Calculated properties

compound & space group & case & theory & surface energy γ [J m⁻²] \\
\hline
InPbBi & P63mc & (0001) surface & r2SCAN+rVV10 & 0.51 \\